Simulation summary

Pb2SSe (R-3m), (11-20) surface, 8.6 Å film | GGA-PBEsol | electron affinity 3.39 eV